DFT results

Compound	Symmetry	Case	Theory	Result
Mg7Rh4Sb7	R3	no spin	r²SCAN+rVV10	volumetric mass density 5.94 g/cm3; energy of cohesion 3.58 eV/atom; total density of states (TDOS) at E_F 0.476 per eV per atom
GaB	Fmmm	-	r²SCAN	magnetization M 0.0 μB per atom
Ag4RuO5	P-1	-	r²SCAN	mean atomic volume 15 Å³ per atom
LaCo2Cu3	P6/mmm	-	r²SCAN	maximum magnetic moment on an individual atom 1.56 μ_B; magnetization 0.00 T; unsigned degree of spin polarisation at E_F 0.00 %; ferromagnetic stabilization energy relative to the lowest competing magnetic order -33 meV per magnetic atom